First-principles data

Task: estimate the HSE result for a P-on-N substitution in β-silicon nitride (at the N site with 3 Si neighbors (average distance 1.73 Å), spin moment 0 μB in the +2 charge state and 1 μB in the +1 charge state) (remark: one charge is never the lowest (negative U); such values missed their lab check).
Answer: ΔE_rel at q = +2, initial geometry q = +1 1.66 eV, S (q = +2, from the q = +1 geometry) 25, effective phonon energy at charge +2, +2/+1 configuration coordinate 63 meV, ΔE_rel at q = +1, initial geometry q = +2 2.02 eV, S (q = +1, from the q = +2 geometry) 66 and effective phonon energy at charge +1, +2/+1 configuration coordinate 28 meV